Calculated properties

We ran HSE06 on a Ga dangling bond (backed by two As and one O) near the interface of Al2O3 on cation-terminated In0.5Ga0.5As(001) (0.3 Å into the In0.5Ga0.5As from interface 2, the lower cation-terminated (001) face of In0.5Ga0.5As against Al2O3) (remark: one site in one model; one charge is only metastable; this method failed its lab check on Si and SiC) and found that its transition level above valence band of In0.5Ga0.5As (+1/0) is 1.17 eV.